Computed values

According to r2SCAN with HSE06 band edges, Dy on AlN(000-1) (remark: this method failed its lab check; 4f levels left out) has a φ_Bn of 2.02 eV and a φ_Bp of 3.59 eV.

At the r2SCAN level, B_Ge or B_Si at the Ge/Si0.25Ge0.75(001) heterointerface (1.59×10¹⁴ per cm²) (remark: the alloy is an ordered stand-in) shows a bulk-to-interface segregation energy ΔE_seg (Si0.25Ge0.75 bulk reference) of -0.08 eV, an interface segregation energy E_seg with respect to bulk Ge of 0.02 eV and an E(solute in Ge) − E(solute in Si0.25Ge0.75) of -0.10 eV.

At the r2SCAN+rVV10 level, monoclinic Pt3Si (110) on top of MAX-phase Ti2AlN (0001) shows an interface separation energy of 5.41 J/m², a shortest distance across the interface of 2.46 Å and a V_CPD of 0.65 eV.

According to r2SCAN with HSE06 band edges, Hf2Ga3 on SiGe(001) (remark: this method failed its lab check) has a φ_Bn of 0.57 eV and a φ_Bp of 0.46 eV.